A Zn atom (bonded to 5 O at 1.99 to 2.14 Å) in amorphous InGaZnO_x (In/Ga/Zn molar ratio 1/2/1) (quenched structure 5, no defects) was studied in r²SCAN with semicore states (remark: such values missed their lab check; a learned potential made the glass), where its quadrupole coupling C_Q of ⁶⁷Zn equals 19.4 MHz.

Within PBEsol, the band of the O-H stretch of OH bonded to Si (mixed with the O-H stretch of weakly hydrogen-bonded OH bonded to Si; one mode per cell) at the reacting site after the step O-SiMe3* + AlMe3 → O-AlMe2* + SiMe4 (earlier: SiMe3(NMe2) binds at O-H and loses NMe2 as HNMe2) on α-cristobalite SiO$_{2}$(101) slab bearing 4.9 single silanols (≡Si-OH) per square nanometer of surface (computational cell 1.6 nm² in area) (remark: not checked against measurements; the product may have lower forms; rough, from few k-points) is found to have an infrared intensity (per cell, summed over both in-plane directions) of 86 km/mol.

Within HSE06, a Hg atom occupying a Ga lattice site (Hg$_{Ga}$) in wurtzite gallium mononitride in P6$_{3}$mc, No. 186 (charge 0, spin 1/2, about Cs symmetry, nucleus: Ga with 4 N at 1.92 to 1.96 Å, 5.18 Å from the atom with the most spin, mean of 2 alike) is found to have a quadrupole coupling eQVzz/h of ⁶⁹Ga of -6.89 MHz, a field-gradient asymmetry η of 0.63, a net spin on the atom (in its Voronoi cell) of 0.003 electrons, a net p spin on the atom (in its PAW sphere) of 0.001 electrons and a net d spin on the atom (in its PAW sphere) of 0.003 electrons.

the aqueous oxidation of the Si-Si bond of Si(OH)F-Si on an edge of a ten-atom cage cut from silicon and capped with H, as on a (100) face (a cluster model of silicon) by H2SO5 (3 further explicit waters, etchant at 1 mol/L, its parts already together, multistep oxidation) was studied in PBE0-D3(BJ)/SMD//B3LYP-D4 (remark: this method missed its lab check), where its Gibbs energy of the reactant complex relative to the separated reactants (25 °C) equals 11.1 kJ/mol, its Gibbs energy of the first transition state relative to the separated reactants (Si-O forms and H transfer, 25 °C) equals 65.3 kJ/mol, its Gibbs energy of the intermediate relative to the separated reactants (adduct, 25 °C) equals 59.8 kJ/mol, its Gibbs energy of the second transition state relative to the separated reactants (Si-O forms, Si-Si breaks, O-O breaks and H transfer, 25 °C) equals 65.6 kJ/mol and its Gibbs energy of the product complex relative to the separated reactants (25 °C) equals -490.0 kJ/mol.